hybrid DFT (HSE06) run on zinc-blende SiGe (F-43m) finished: calculated electronic band gap = 1.13 eV [observed: Si0.5Ge0.5 (alloy, amorphous): optical gap = 1.45 eV (film, hydrogenated a-Si,Ge:H, about 50 at.% Ge, glow discharge, Tauc plot)]
hybrid DFT (HSE06) run on monoclinic ZrSe2 (P21/c) finished: calculated electronic band gap = 1.02 eV [observed: ZrSe2 (phase not stated): band gap = 1.2 eV (single crystal, 298 K, indirect, E perpendicular to c, optical transmission)]
HSE06@PBE run on hexagonal ordered In0.5Ga0.5S (P63mc), using the InGaSe2 cell parameters finished: calculated electronic band gap = 1.15 eV
HSE06@PBE run on hexagonal ordered AlSe0.5S0.5 (P-6m2), under biaxial strain of -1.2% in the (0001) plane finished: calculated electronic band gap = 2.07 eV
hybrid DFT (HSE06) run on chalcopyrite GaLiTe2 (I-42d) finished: calculated electronic band gap = 2.37 eV [observed: band gap = 2.31 eV (chalcopyrite)]
PBE0@PBE run on orthorhombic ordered W0.75Mo0.25SeTe (Pmm2), under biaxial strain of -1.5% in the (010) plane finished: calculated electronic band gap = 1.72 eV
optB86b-vdW run on tetragonal SnH (P42/mmc) finished: calculated electronic band gap = 0.00 eV
GW (G₀W₀@PBEsol) run on rhombohedral Al2O3 (R-3), under biaxial strain of +1.6% in the (0001) plane finished: calculated electronic band gap = 7.96 eV [observed: unstrained Al2O3 (α, R-3c): band gap = 8.8 eV (direct)]